compound	system	functional	remark	result
reaction Ru(EtCp)2* → Ru(cyclo[C(CHCH3)CHCHCHCH])(EtCp)* + H* on Ru(0001) precovered with 5.0 H per nm²	1.59 nm² cell	rev-vdW-DF2	the search may have missed a lower arrangement of the layer	C–H distance in the transition state, breaking bond 1.45 angstrom; TS imaginary mode frequency with a frozen slab (absolute value) 857 cm-1; net Bader charge on the adsorbate in the activated complex -0.04 e; ZPE difference between transition state and initial state -0.15 eV
pristine copper (111) substrate	Si atom (in Cl3Si; bonded to 3 Cl, and to Cu of the surface) of reacted SiCl4 (split into Cl3Si (on Cu) and Cl (on Cu)), coverage 1.14 per nm²	RPBE ΔSCF on r2SCAN+rVV10 geometries	not checked against measurements; other products may be lower	E_B(Si 2p3/2) + Φ(adsorbate-free surface) − E_B(Si 2p3/2 of Si bonded to 4 Cl in gas-phase SiCl4) -3.91 eV
gas-phase dissociation SeMe(iPr)⁻ (in loosely held pieces) → SeMe + iPr⁻	-	ωB97M-V//ωB97X-D3(BJ)	not checked against measurements; the ion is at best metastable	0 K dissociation energy 2.19 eV
saddle-point configuration for an inward H hop at the (Al,Ir)-terminated IrAl(110) surface	2.0 H atoms/nm², between its most stable site up to 2.15 Å deep and that 2.15 to 4.3 Å deep	rev-vdW-DF2	-	H vibrational frequency (lower of two transverse modes, frozen lattice) 1453 cm-1; H local vibrational mode (LVM) frequency, higher of two normal to the migration path, host frozen 1712 cm-1
reaction MoCpCl2* → MoCpCl* + Cl* on Mo(110)	-	harmonic transition-state theory on optB88-vdW//rev-vdW-DF2	the same calculation in rev-vdW-DF2 missed its lab check on barriers; the saddle has no imaginary mode on a rigid slab; the saddle is mainly another motion than the bond's breaking	log10 of the rate constant of the forward reaction in s⁻¹ at 200 °C 9.8; log10 of the rate constant of the forward reaction in s⁻¹ at 300 °C 10.1; log10 of the rate constant of the forward reaction in s⁻¹ at 400 °C 10.4; 300 °C reverse rate constant per site at unit coverages, log10(k/s⁻¹) 4.3
diamond cubic Si	lattice vacancy next to a substitutional C atom, charge +1, spin 1/2, about C3v symmetry, nucleus: Si with 4 Si at 2.35 to 2.36 Å, 4.06 Å from the atom with the most spin, mean of 3 alike	HSE06	sensitive to the k-mesh	net spin within the atom's Voronoi cell 0.000 electrons; atomic d spin population ρ_d (PAW sphere) 0.001 electrons
amorphous Ga-Zn mixed oxide with a molar Ga-to-Zn ratio of 1:5	Zn atom (neighbours O at 1.88, 1.94 and 2.21 Å; nearest metal Zn at 2.80 Å; 1.83 Å from the defect) at an O vacancy (charge +1; the missing O was bonded to 1 Ga and 2 Zn; nearest metals Ga at 1.8 Å, Zn at 1.8 Å, Zn at 1.8 Å, Zn at 3.1 Å and Zn at 3.4 Å)	HSE06 on r2SCAN geometries	not checked against measurements; a learned potential made the glass; the isotropic part lacks core polarization; this form is never the stable one in HSE06	A_iso(⁶⁷Zn) 100 MHz; smallest-magnitude ⁶⁷Zn A-tensor principal component 92.0 MHz; zinc-67 principal hyperfine parameter A of intermediate magnitude 94.0 MHz; ⁶⁷Zn hyperfine tensor eigenvalue of greatest magnitude 114 MHz
Ag_5 cluster adsorbed on Ir(111)	lowest form found, unreacted with the surface	RPBE	the same calculation in r2SCAN+rVV10 missed its lab check	cluster binding energy per atom vs. separated adatoms on the surface (positive = bound) 0.04 eV; energy to remove one atom from the cluster as an isolated adatom 0.07 eV; ΔE per atom relative to bulk metal -0.06 eV; cluster binding energy per atom with respect to atoms in vacuum (> 0 if bound) 2.08 eV; fragmentation energy into adsorbed clusters of 3 and 2 atoms 0.10 eV
Cs adatom on free-standing monovacancy graphene (one C atom missing)	-	RPBE on r2SCAN+rVV10 geometries	the same calculation in r2SCAN+rVV10 missed its lab check	E_ads at the most favorable site, referenced to the isolated atom, positive for binding 2.18 eV; penetration transition-state energy vs. free atom 8.03 eV; energy change from an adatom on the pristine sheet to the most stable site -1.08 eV; energy at the top of the pass-through path measured from the adatom state on the pristine monolayer 9.13 eV
one tin atom on a free-standing graphene sheet with a four-atom vacancy (a carbon atom and its three bonded neighbours removed)	where it lands	r2SCAN+rVV10	-	Sn Bader charge 0.96 e; site-projected moment of Sn (Hirshfeld scheme) 0.04 μ_B; net magnetic moment (spin) 1 μ_B; shortest Sn–C distance d_min 2.15 angstrom
Pca21-phase HfO2 doped with 3.12% La and 3.12% Sc (cation-site basis) and containing 1.56% compensating O vacancies (O-site basis)	stress-free, one quasi-random Hf30LaScO63 cell, single domain, axis 1 the long one and 3 along the polarization as counted from fluorite	LDA	not checked against measurements	d33 -2.7 pm/V; d31 -1.0 pm/V; d32 -2.5 pm/V; d15 -1.6 pm/V; d24 6.9 pm/V; effective d33,f of a film clamped by its substrate, along c -3.93 pm/V
[Al(C2H4NO2)2(H2O)2]⁺ in aqueous solution	octahedral, singlet, ligand bound by 2 amine N and 2 carboxyl O; ligand, in any protonation state: glycinate	ωB97M-V/SMD//B3LYP-D4 with no outer waters	-	HOMO energy -10.484 eV; LUMO energy (may be a diffuse state) 0.494 eV; continuum-model energy of solvation -430.4 kJ/mol; magnitude of the dipole moment with the center of mass as origin 3.62 D
amorphous SiO2 surface with an OH density of 4.1 nm⁻²	etch step (*O)2Si(OH)2 + HF(g) → (*O)SiF(OH)2 + *OH (HF breaking the Si-O back bond, with a neighbouring group of the surface as the proton's relay), at a site where one Si atom starts bonded to O at 1.60, O at 1.63, O at 1.64, O at 1.64 Å, 1.45 nm² cell	r2SCAN+rVV10	not checked against measurements; one patch of a glass that a learned potential made; one site of one small amorphous model; the surface is metastable, as it has a lower form	binding energy of the reactant on the surface before reaction (negative if bound) -0.69 eV; reaction energy from the separated reactants to the product -0.61 eV; reaction energy ΔE = E(product) − E(separated reactants), most favorable site found -0.82 eV
pristine rhodium (111) substrate	surface Rh atom (bonded to 9 Rh, and to O of the adsorbate; 0.1 Å above the adsorbate-free surface's top heavy atom; one of 2 alike) beside intact adsorbed MoO2Cl2, coverage 1.01 per nm²	r2SCAN ΔSCF on r2SCAN+rVV10 geometries	its lab check passed, but had no case like this; at best metastable, as a reacted form is lower	Fermi-referenced Rh 3d5/2 XPS binding energy calibrated to a single measured peak 307.12 eV; ΔE_B(Rh 3d5/2) relative to the substrate line -0.10 eV; ΔBE_initial(Rh 3d5/2) vs. substrate peak -0.19 eV; final-state relaxation term in BE(Rh 3d5/2) − BE(substrate Rh 3d5/2) 0.09 eV
lone Ru adatom on two epitaxial Mo monolayers strained to the in-plane lattice of the underlying Ta(110)	-	transition-state theory on RPBE with r2SCAN+rVV10's prefactor	not checked against measurements; the added element's arrangement is assumed	adatom hop rate per path along the easy diffusion direction at 25 °C 100 s⁻¹; adatom hop rate per path along the easy diffusion direction at 100 °C 11000 s⁻¹; adatom hop rate per path along the easy diffusion direction at 250 °C 2.4e+06 s⁻¹; adatom hop rate per path along the easy diffusion direction at 400 °C 4.6e+07 s⁻¹
monoclinic Ga2O3	Gd-on-Ga substitution, on the 4i site with 6 O neighbours at a mean 2.00 Å	r2SCAN with HSE06 band edges	-	only stable charge state 0.00 e